bare Cu(111) versus methylated amorphous SiO2 (a model of SiOCH), with 2.8 Si-CH3 and 1.4 OH per nm², initial uptake of RuO4 after the inhibitor butylphosphonic acid (100 Pa; a full layer wherever it stays), precursor at 10 Pa by transition-state theory on optB88-vdW//r2SCAN+rVV10 (no better than guessing on published processes) (remark: r2SCAN+rVV10 missed its lab check on sticking probabilities; first steps on ideal surfaces, not a film's selectivity; one patch of a glass that a learned potential made; the slab may have a lower form; this approach missed its lab check on selectivity; uptake on Cu(111) may be too low; uptake on SiOCH may be too low) -> base-10 logarithm of the uptake rate on Cu(111) relative to SiOCH at 150 °C -1.2, base-10 logarithm of the uptake rate on Cu(111) relative to SiOCH at 250 °C -1.1, base-10 logarithm of the uptake rate on Cu(111) relative to SiOCH at 350 °C -0.7